Simulation summary

With G0W0@r²SCAN, we obtain for LaAcN2 [Pc] a calculated band gap by G0W0 of 1.30 eV.
Calculations on PdSn3O8 [Cmmm] with G0W0@r²SCAN yield a calculated band gap by G0W0 of 2.50 eV.
Calculations on LiBiTeO6 [P42nm] with G0W0@r²SCAN yield a calculated band gap by G0W0 of 1.95 eV.
Calculations on hexagonal La2O2S [P-3m1] with G0W0@r²SCAN yield a calculated band gap by G0W0 of 4.70 eV.
Calculations on Mg3WN4 [Pmn21] with G0W0@r²SCAN yield a calculated band gap by G0W0 of 5.31 eV.
With G0W0@r²SCAN, we obtain for SmBr2F [R3m] (remark: 4f levels left out) a calculated band gap by G0W0 of 6.36 eV.
Calculations on NaYTe2 [R-3m] with G0W0@r²SCAN yield a calculated band gap by G0W0 of 2.43 eV.
With G0W0@r²SCAN, we obtain for SrB2O4 (strontium metaborate) [P21/c] a calculated band gap by G0W0 of 9.63 eV.
With G0W0@r²SCAN, we obtain for Na3Pr2YO6 [C2/c] (remark: 4f levels left out) a calculated band gap by G0W0 of 6.23 eV.
Calculations on pyrochlore Tm2Pt2O7 with G0W0@r²SCAN (remark: 4f levels left out) yield a calculated band gap by G0W0 of 3.29 eV.
Calculations on LiAlSi2N4 [Pc] with G0W0@r²SCAN yield a calculated band gap by G0W0 of 6.82 eV.
With G0W0@r²SCAN, we obtain for CaMgAl2Si2N6 [Pc] a calculated band gap by G0W0 of 5.86 eV.